Calculated properties

| Compound | Space group | System | Functional | Remark | Result |
|---|---|---|---|---|---|
| Fe2PtNi | I4/mmm | (100) surface, 3.6 Å film | PBEsol+DMFT | - | largest long-lived d-shell local moment in the paramagnetic state 2.875 μ_B; max. d-shell μ_inst 2.987 μ_B |
| Co3Mn2Ta | Cmmm, #65 | - | PBEsol+DMFT | - | largest long-lived d-shell local moment in the paramagnetic state 3.476 μ_B; max. d-shell μ_inst 3.644 μ_B |
| Cu7BiO12 | Im-3 | - | PBEsol+DMFT | - | largest long-lived d-shell local moment in the paramagnetic state 0.160 μ_B; max. d-shell μ_inst 0.988 μ_B |
| LiO6RuSr2 | P2_1/c, #14 | - | PBEsol+DMFT | - | largest long-lived d-shell local moment in the paramagnetic state 0.462 μ_B; max. d-shell μ_inst 1.747 μ_B |
| AlFe2Zn | I4/mmm, #139 | substitutional Sn impurity at the Zn site (Sn_Zn), 1 in 9 | PBEsol+DMFT | - | largest long-lived d-shell local moment in the paramagnetic state 1.742 μ_B; max. d-shell μ_inst 2.232 μ_B |
| eta-Fe5Si3 | - | - | PBEsol+DMFT | - | largest long-lived d-shell local moment in the paramagnetic state 0.906 μ_B; max. d-shell μ_inst 1.917 μ_B |
| LaNiPdSb2 | P4/nmm, #129 | (100) surface plane, 6.8 Å film | PBEsol+DMFT | - | largest long-lived d-shell local moment in the paramagnetic state 0.093 μ_B; max. d-shell μ_inst 0.990 μ_B; QP mass enhancement 1.156 |
| WCo2Ni | I-4m2 | - | PBEsol+DMFT | - | largest long-lived d-shell local moment in the paramagnetic state 0.407 μ_B; max. d-shell μ_inst 1.488 μ_B; QP mass enhancement 1.582 |
| As2FeLiO7 | C2, #5 | substitutional Bi impurity at the As site (Bi_As), 1 in 6 | PBEsol+DMFT | - | largest long-lived d-shell local moment in the paramagnetic state 4.680 μ_B; max. d-shell μ_inst 4.711 μ_B |
| Hg2NiO6Te | R-3, #148 | substitutional Al impurity at the Hg site (Al_Hg), 1 in 8 | PBEsol+DMFT | not the ground state | largest long-lived d-shell local moment in the paramagnetic state 1.880 μ_B; max. d-shell μ_inst 1.916 μ_B |
| Heusler AlCu2Ti | - | substitutional vanadium impurity at the Ti site, 25% V | PBEsol+DMFT | - | largest long-lived d-shell local moment in the paramagnetic state 1.760 μ_B; max. d-shell μ_inst 2.517 μ_B |
| Ga2LaRh3 | P6/mmm, #191 | substitutional Hg impurity at the Ga site (Hg_Ga), 8.33% Hg | PBEsol+DMFT | - | largest long-lived d-shell local moment in the paramagnetic state 0.046 μ_B; max. d-shell μ_inst 1.192 μ_B |